Calculated properties

r2SCAN meta-GGA gives AlCa₃Na₃Sb₄(101̄0) (P6₃mc, No. 186) a non-dissociative CH₄ adsorption energy with the r2SCAN functional of -0.20 eV.
r²SCAN+rVV10 predicts that the (100) surface of TiGe2O6 (P42/mnm) has a surface energy of 1.31 J/m².
r2SCAN meta-GGA gives GaY₃N(100) (Pm3̄m, No. 221) (remark: on the Y2N side of (100), next to Y) a H₂ dissociation barrier relative to the adsorbed molecule at the r2SCAN level of 0.22 eV, an E_ads(dissociated H₂, adjacent fragments, r2SCAN) of -2.37 eV and an energy of the H₂ dissociation transition state with the r2SCAN functional of -0.07 eV.
DFT (PBEsol) predicts that RuSb(210) (Pnma, No. 62) has a surface energy of 1.55 J/m².
r²SCAN+rVV10 gives GaFeMn₄ (C2/m, No. 12) a bulk modulus B of 105 GPa.
r2SCAN meta-GGA predicts that the (0001) surface of Fe4CoGe2 (R-3m) (remark: on (0001), nearest to Co) has a NH₃ dissociation barrier relative to the adsorbed molecule at the r2SCAN level of 1.49 eV, an energy barrier for dissociating gaseous NH₃ on the surface (r²SCAN) of 0.57 eV, an E_ads(dissociated NH₃, adjacent fragments, r2SCAN) of 0.25 eV and an energy of the NH₃ dissociation transition state with the r2SCAN functional of 0.569 eV.
r2SCAN meta-GGA gives CdCu₂GeTe₂Se₂ (Fmm2, No. 42) a shear modulus G of 23 GPa and a Young's modulus of 61 GPa.
vdW-DF-cx gives LiBa2Cu (P63/mmc) a heat of formation of 0.03 eV/atom.
r2SCAN meta-GGA predicts that Zn₈Y₂Ba₂O₁₃ (Cm, No. 8) has a density of 5.52 g/cm³, an energy relative to the most stable decomposition products of 45 meV atom⁻¹ and a cohesive energy of 4.66 eV/atom.
r2SCAN meta-GGA predicts that SnTiO₄(100) (P4̄2₁m, No. 113) has a surface energy of 1.15 J/m².
r2SCAN meta-GGA gives Ir₂La₃(0001) (R3̄, No. 148) a work function Φ of 2.60 eV.
r2SCAN meta-GGA predicts that trirutile VTa₂O₆ has a bulk modulus B of 209 GPa.
r2SCAN meta-GGA predicts that Zr3C2 (R-3m) (no spin) has a cell volume per atom of 15.7 A^3/atom.
r2SCAN meta-GGA gives Al₃Fe₄Si(110) (P4/mmm, No. 123) (slab: large) a sulfur adsorption energy calculated with the r²SCAN functional of -2.18 eV.
r2SCAN meta-GGA gives AuCu3-type Sn₃Gd a bulk modulus B of 62 GPa.
mBJ gives InBiO₄ (Cmmm, No. 65) a calculated minimum direct gap minus fundamental gap with the modified Becke–Johnson potential of 0.00 eV.